DFT results

Compound  Space group  Functional  Result  expt.
LiLaO2  P3m1  r2SCAN  net magnetic moment μ 0.00 μ_B/atom  -
K2P4O11  P1  r2SCAN  cell volume per atom 16.1 Å3/atom  -
rhombohedral YMg₂Rh₅Bi₂  #166  r2SCAN  formation enthalpy -0.47 eV per atom  -
monoclinic WO₂Br₂  #9  vdW-DF3-opt2  formation enthalpy -1.51 eV per atom  WO2Br2 (phase not stated): formation enthalpy = -170.3 kcal/mol (298 K)